DFT results

formula; space group; case; theory; remark; result
LaBiO4; C2/c; tungsten dopant on a bismuth site (W_Bi), in equilibrium with the phases into which the crystal would decompose; r2SCAN with HSE06 band edges; -; formation energy with Fermi level in mid gap -0.43 eV
PuCl3; P63/m; -; r2SCAN and HSE06; -; "ionic permittivity 5.81; highest polar longitudinal frequency 231 cm-1"
Mg14MnFeO16; Pmmm; -; r²SCAN; -; slowest magnon speed 0.77 km/s
ordered CoGa0.75Al0.25; P4/mmm; -; r²SCAN; -; Curie Weiss temperature -138 K
GeO2; Ama2; at 300 K; r²SCAN; -; "lattice thermal conductivity within one 100 nm grain (a) 4.7 W/(m K); lattice thermal conductivity within one 100 nm grain (b) 4.0 W/(m K); lattice thermal conductivity within one 100 nm grain (c) 8.3 W/(m K)"
Pt4Zn; I4/m; -; r²SCAN; -; "field gradient Vzz (Pt) -4.11 ×10²¹ V/m²; field gradient's asymmetry (Pt) 0.06"
Zn2MnSe3; Cc; -; r²SCAN; -; "rms displacement at 298 K (Se, a) 0.103 Å; rms displacement at 298 K (Se, b) 0.103 Å; rms displacement at 298 K (Se, c) 0.104 Å"
YAl7N8; Cm; -; r²SCAN; signs depend on the cell's orientation; "Pockels coefficient (r51) 0.16 pm/V; Pockels coefficient (r31) -0.06 pm/V; Pockels coefficient (r62) -0.03 pm/V; Pockels coefficient (r53) 0.00 pm/V"
RbNaHgCl4; P21/m; -; r2SCAN+rVV10; -; "field gradient Vzz (Hg) -27.4 ×10²¹ V/m²; field gradient's asymmetry (Hg) 0.65; quadrupole coupling size (Hg) 256 MHz; highest NQR line (Hg) 137 MHz"
YMnInS3; Cmcm; -; r2SCAN+SOC; -; "orbital moments (spins along [0.13 1 0], Mn) 0.008 μB; orbital moments (spins along c, Mn) 0.005 μB"
V2CS; P63/mmc; -; r²SCAN; -; elastic constant (C12) 61.2 GPa
Pt2Cu5; C2/m; -; r²SCAN; -; "field gradient Vzz (Pt) 6.05 ×10²¹ V/m²; field gradient's asymmetry (Pt) 0.16"